Simulation summary

ωB97M-V//r2SCAN+rVV10 run on MoCl5 on am-SiO2 with a surface OH concentration of 4.1×10¹⁴ cm⁻², not dissociated, surface concentration 0.69E14 cm-2 (remark: the same calculation in r2SCAN+rVV10 missed its lab check; one small patch, and a learned potential made the glass; the surface is metastable, as it has a lower form) finished: adsorption energy (negative if bound) = -0.98 eV
rev-vdW-DF2//r2SCAN+rVV10 run on SiH(NMe2)3 adsorbed on β-Si3N4(0001) with 6.0 NH2 and 6.0 NH per nm², coverage 0.67 per nm², intact (remark: not checked against measurements) finished: adsorption energy (negative if bound) = -0.58 eV
rev-vdW-DF2//r2SCAN+rVV10 run on Br adatom on amorphous HfO2 with 6.7 OH/nm², θ = 0.84 nm⁻² (remark: not checked against measurements; the gap nearly closes, so it's sensitive to the cell and method; one small patch, and a learned potential made the glass) finished: adsorption energy (negative if bound) = -1.00 eV, E(adsorbate/surface) − E(surface) − ½E(Br2) = 0.24 eV
HSE06-D3//r2SCAN+rVV10 run on pyridine adsorbed on Si(111), with one Cl on each top Si atom, not dissociated, surface concentration 0.87E14 cm-2 (remark: not checked against measurements) finished: adsorption energy (negative if bound) = -0.34 eV